Simulation summary

- gallium(III) arsenide in No. 216, pure shear stress on the (001) plane in the [100] direction: DFT (r2SCAN) small-strain shear modulus 59 GPa
- Y-substituted Pbca Hf<sub>0.5</sub>Zr<sub>0.5</sub>O<sub>2</sub> (antipolar orthorhombic), Y/(all cations) = 6.25%, compensating O vacancy site fraction = 1.56%, -2% biaxial strain relative to the polar phase's (001) plane, lowest-energy orientation for this phase, one Hf<sub>15</sub>Zr<sub>15</sub>Y<sub>2</sub>O<sub>63</sub> SQS cell: r²SCAN+rVV10 (remark: not checked against measurements) total energy difference with respect to the Pca2_1 ferroelectric film -43.5 meV per formula unit
- α-quartz SiO2 in P3221, C on O's site next to interstitial Cu, charge +1, spin 1, about C1 symmetry, nucleus: Si with 3 O at 1.60 to 1.68 Å and 1 C at 1.79 Å, 1.79 Å from the atom with the most spin: PBEsol on HSE06 geometries (remark: the ground state is unsure; the isotropic part lacks core polarization) ²⁹Si isotropic hf coupling (A<sub>xx</sub> + A<sub>yy</sub> + A<sub>zz</sub>)/3 18.2 MHz, A<sub>dip</sub>(²⁹Si) (A∥ = A<sub>iso</sub> + 2A_dip) -0.96 MHz
- ferroelectric orthorhombic hafnium dioxide, nitrogen-silicon pair (N<sub>O</sub>–Si<sub>Hf</sub>), ground-state configuration in each charge state: DD-r²SCAN (remark: its two charges lie on unlike sites or axes; not checked against measurements) transition level ε(+1/−1) measured from the VBM 2.69 eV, pressure coefficient of the (+1/-1) charge transition level with respect to the valence band edge 6 meV/GPa, pressure dependence of the (+1/-1) level depth below E<sub>C</sub>, d(E<sub>C</sub> − E<sub>T</sub>)/dP 5 meV/GPa
- CH<sub>3</sub> on Ru(0001)-(1×1)-H with H in fcc hollow sites, non-dissociative adsorption, θ = 0.99 nm⁻²: RPBE (remark: not checked against measurements; at best metastable, as a reacted form is lower in r2SCAN+rVV10) adsorbate binding energy E<sub>b</sub> (more negative = stronger binding) -0.74 eV
- the aqueous cleavage of the Si-O bond of Si(CH3)3-OSi(OH)3 (a cluster model of a silylated oxide or low-k film) by water (helped by NH4⁺), 3 further explicit waters, etchant at 1 mol/L, direct path with no adduct: PBE0-D3(BJ)/SMD//B3LYP-D4 (remark: this method missed its lab check) complexation free energy at 25 °C (reactant complex minus separated reactants) 15.5 kJ/mol, Gibbs free energy of the transition state (Si–O formation, Si–O cleavage and 2 H transfers) relative to the separated reactants at 25 °C 129.7 kJ/mol, relative Gibbs energy of the post-reaction complex (25 °C, separated reactants as zero) 28.1 kJ/mol
- O vacancy near the a-Al<sub>2</sub>O<sub>3</sub>/c-In<sub>2</sub>O<sub>3</sub>(001) (bixbyite) interface, 4.7 Å into the bixbyite In2O3 from interface 1, total charge 0, reaction: the O vacancy + H2 → 2 H on its cations: r²SCAN+rVV10 + transition-state theory with a kT/h prefactor (remark: one path at one site in one model; an end point may not be fully relaxed; not checked against measurements) zero-point-corrected log10 of the reverse reaction rate in s⁻¹ at 125 °C -2.8, zero-point-corrected log10 of the reverse reaction rate in s⁻¹ at 400 °C 3.8
- isolated Mo adatom on Cu(111) covered with 0.25 ML of Cl: r²SCAN+rVV10 (remark: not checked against measurements; the search for paths was incomplete; a lower route may have been missed; the adatom is metastable, as it's lower once it enters or rearranges the surface; it may sink or react before it hops; functionals disagree on its spin; the added element's arrangement is assumed) lowest hopping diffusion barrier 0.174 eV
- an adlayer of atomic Cl on Si-terminated C49-TiSi2(021) (axes a < c < b), 1.36 nm² cell: r²SCAN+rVV10//rev-vdW-DF2 (remark: not checked against measurements; the surface itself rearranges; at best metastable in rev-vdW-DF2; lies above a mixture of thinner and denser layers in rev-vdW-DF2; may be far too high, as forms that rebuild the surface were set aside) E<sub>f</sub> per adsorbate at 11.8 nm⁻² (average, referenced to Cl<sub>2</sub>(g)) -1.90 eV
- gaseous IrH⁻, doublet, anion of: iridium monohydride: ωB97X-D3(BJ) Ir–H distance 1.552 Å
- beta-Ga2O3 in C2/m, interstitial Fe: DD-RSH-CAM (remark: a lower state may be missing; less sure for a partly filled d or f shell; the carriers may be the host's own; a charge may not be stable; the host's gap may be too wide; this method missed its lab check) transition level ε(+4/+3) measured from the VBM 0.83 eV, transition level ε(+4/+3) measured down from the CBM 4.91 eV
- InGaZnO<sub>4</sub> in a low-density amorphous state at 5.53 g/cm³, O atom (bonded to 2 In and 2 Zn at 2.00 to 2.21 Å), quenched structure 6, no defects: HSE06 on r²SCAN geometries (remark: such values missed their lab check; a learned potential made the glass) C_Q (e²qQ/h) of ¹⁷O 2.32 MHz
- aqueous Ge–N bond cleavage by HF and H<sub>3</sub>O⁺ in the Ge(OH)<sub>3</sub>-NHGe(OH)<sub>3</sub> cluster model of an oxidized germanium nitride surface, 3 additional explicit water molecules, 1 M preassociated etchant, associative pathway: LC-ωPBE-D3(BJ)/SMD//B3LYP-D4 (remark: this method missed its lab check) Gibbs free energy of activation ΔG‡ at 25 °C for the greatest climb from the reactants or any previously reached minimum 37.0 kJ/mol, log10 k (Eyring, per bond, k in s⁻¹, 25 °C, 1 M preassociated etchant) 6.3
- Al/Ni-terminated Cmmm Ni5Al3(001) with a flat, clean surface, cut with its top layer 1.86 Å above the next (Al/Ni) layer, termination variant 1, primitive surface cell, with the a axis shorter than b: DFT (r2SCAN) (remark: not checked against measurements) fraction of electron reflection that is interband 0.15
- isolated Al atom dissolved in bond-switching-generated amorphous SiO<sub>2</sub> of standard density, E<sub>F</sub> − E<sub>VBM</sub> = E<sub>g</sub>/2: r²SCAN+rVV10 on r²SCAN geometries (remark: not checked against measurements; the glass is a bond-switching model) thermodynamically stable charge state 1 e
- overall reaction MoF<sub>5</sub>(g) + (5/3) (CH<sub>3</sub>)<sub>3</sub>CNH<sub>2</sub>(g) → Mo(s) + (5/3) CH<sub>3</sub>C(CH<sub>2</sub>)CH<sub>3</sub>(g) + (5/6) N<sub>2</sub>(g) + 5 HF(g): RPBE//rev-vdW-DF2 (remark: this method missed its lab check, putting depositions too far uphill) ΔE<sub>el</sub> for the reaction 2.59 eV, free energy of reaction, ΔG<sub>r</sub>, at 200 °C and a partial pressure of 1 bar for each gas -0.92 eV, free energy of reaction, ΔG<sub>r</sub>, at 300 °C and a partial pressure of 1 bar for each gas -1.58 eV, free energy of reaction, ΔG<sub>r</sub>, at 400 °C and a partial pressure of 1 bar for each gas -2.24 eV
- Sn + Hg system (two neutral atoms in free space), best candidate found for the electronic ground state: scalar-relativistic r²SCAN highest occupied molecular orbital energy at a separation of 1.5 Å -5.45 eV, highest occupied molecular orbital energy at a separation of 1.6 Å -5.25 eV, highest occupied molecular orbital energy at a separation of 1.8 Å -4.97 eV, highest occupied molecular orbital energy at a separation of 2 Å -4.78 eV, highest occupied molecular orbital energy at a separation of 2.2 Å -4.63 eV, highest occupied molecular orbital energy at a separation of 2.4 Å -4.51 eV
- amorphous In-Ga-Zn-O (In:Ga:Zn = 10:1:1), O atom (bonded to 3 In; 3.10 Å from the defect) at interstitial H (charge +1; as a hydroxyl; nearest metals In at 2.5 Å, In at 2.6 Å, Zn at 2.8 Å, In at 3.1 Å and Ga at 3.3 Å): DFT (r2SCAN) (remark: not checked against measurements; a learned potential made the glass; without the cell's charged background, about 0.2 eV higher per unit of positive charge; with the core hole its sign may differ) initial-state ΔBE(O 1s) vs. the O mean in the defect-free film -0.20 eV, initial-state chemical shift of the O 1s XPS binding energy from the same atom's defect-free value 0.04 eV
- an adlayer of NO on Si-terminated NbSi2(10-12), 1.53 nm² cell: rev-vdW-DF2 (remark: not checked against measurements; the surface itself rearranges; at best metastable in rev-vdW-DF2) mean adsorption energy per adsorbate at 0.7 per nm² (negative values mean binding) -2.81 eV, mean adsorption energy per adsorbate at 2.6 per nm² (negative values mean binding) -2.65 eV, mean adsorption energy per adsorbate at 7.2 per nm² (negative values mean binding) -2.42 eV, mean adsorption energy per adsorbate at 7.8 per nm² (negative values mean binding) -2.34 eV, mean adsorption energy per adsorbate at 9.8 per nm² (negative values mean binding) -2.15 eV, mean adsorption energy per adsorbate at 10.4 per nm² (negative values mean binding) -1.99 eV
- 4H-silicon carbide in No. 186, interstitial boron (B<sub>i</sub>), 4H polytype, charge +3, atom: Si with 4 C at 1.83 to 1.94 Å and 1 B at 2.31 Å, 2.3 Å from the defect: HSE06 ΔSCF on r²SCAN geometries (remark: such values missed their lab check; the frozen core may make Si's shifts 10 to 20% too large) Si 2p binding energy shift with respect to the corresponding site in the pristine bulk 1.70 eV, Si 2p binding energy minus its site-averaged value in the defect-free lattice 1.68 eV
- zinc-blende Si<sub>0.5</sub>Ge<sub>0.5</sub>, nitrogen dopant on a silicon site (N<sub>Si</sub>), ordered-alloy cell, N↑ − N↓ equivalent to 0 μB with defect charge +1 and 1 μB with defect charge 0: DD-r²SCAN (remark: such barriers missed their lab check, and real ones can be far lower) activation barrier for capture of an electron at charge +1, Marcus model 2.33 eV, classical h⁺ capture barrier (CCD curve crossing, q<sub>initial</sub> = 0) 1.11 eV, Marcus activation energy for hole capture by the defect in charge state 0 1.07 eV
- amorphous In-Ga-Zn oxide (In:Ga:Zn = 3:1:1), In atom (bonded to 5 O; to 6 O without the defect; 2.65 Å from the defect) at an O vacancy (charge +2; the missing O was bonded to 4 In; nearest metals In at 2.4 Å, Ga at 2.4 Å, In at 2.6 Å, In at 2.7 Å and In at 2.7 Å): DFT (r2SCAN) (remark: not checked against measurements; a learned potential made the glass; the structure isn't a minimum in HSE06; without the cell's charged background, about 0.2 eV higher per unit of positive charge; with the core hole its sign may differ) initial-state ΔBE(In 1s) vs. the In mean in the defect-free film 0.13 eV, initial-state chemical shift of the In 1s XPS binding energy from the same atom's defect-free value 0.29 eV
- gas-phase oxidative addition RhCp(CO) + CH3OH → RhH(CH3O)Cp(CO): PBE0-D3(BJ)//ωB97X-D3(BJ) (remark: the same calculation in ωB97M-V missed its lab check on activation energies) activation enthalpy ΔH‡ at 298 K for the singlet pathway from isolated reactants 3.1 kJ/mol
- diamond cubic Si in Fd-3m, B on Si's site next to Pt on Si's site, charge +1, C3v symmetry, local vibrational mode: the only one, 2-fold degenerate: PBEsol at r²SCAN's lattice harmonic wavenumber for a supercell of 64 lattice sites with single-k-point sampling 605 1/cm